DFT results

Ba<sub>4</sub>Ti<sub>3</sub>O<sub>10</sub> member of the Ruddlesden-Popper homologous series, at equilibrium lattice parameters; LDA (remark: not checked against measurements); energy relative to 3 perovskite BaTiO3 + 1 rock-salt BaO: -416.3 meV per formula unit